DFT results

Calculations on a (112̄0)-oriented HfSe surface (#187) (slab thickness = 5.2 Å) with LDA (remark: doubtful) yield a density of electronic states g(E) within roughly 0.2 eV on either side of the Fermi level of 0.806 states/eV per atom.

With r2SCAN, we obtain for a (001)-oriented Pt2Mo-type VNi₂ surface (#71) (slab thickness = 15.0 Å) a density of electronic states g(E) within roughly 0.2 eV on either side of the Fermi level of 1.057 states/eV per atom.

With PBEsol, we obtain for a (100)-oriented nickel disilicide surface (#140) (slab thickness = 8.2 Å) a density of electronic states g(E) within roughly 0.2 eV on either side of the Fermi level of 0.407 states/eV per atom.

With PBEsol, we obtain for the (010) surface of Co4SiGe3 (Cm) (5.5 Å film) a density of electronic states g(E) within roughly 0.2 eV on either side of the Fermi level of 0.963 states/eV per atom.